According to r2SCAN+rVV10, B_{Te} in ZnTe has a Bader charge of the B atom in charge state +1 of -0.34 e and a Bader charge of the B atom in charge state 0 of -0.39 e. At the DFT-r2SCAN level, B_{Mg} in cubic Zn3MgSe4 in No. 215 (an ordered alloy) shows a Bader charge of the B atom in charge state +1 of 0.78 e.